SCAN+rVV10 predicts that Ag₄Mg₅Tl [P4/mmm, #123] (with the lattice vectors of Ag₄Mg₅Al) (remark: doubtful: it relaxed to a cell whose proportions differ from the given one's by over 8%) has a calculated band gap Eg of 0.00 eV.
HSE06+D3(BJ) predicts that C₁₆H₁₁ClO [P1, #1] (+1.5% [010] uniaxial strain) has a calculated band gap Eg of 3.08 eV.
r²SCAN predicts that Hf₅ZrSn₂Ge [Amm2, #38] (uniaxial ε_[010] = +2.4%, ε⊥ = 0) has a calculated band gap Eg of 0.00 eV.
HSE predicts that InAl2B2As5 [C2] (Cm order with 53% unlike pairs) has a calculated band gap Eg of 0.98 eV.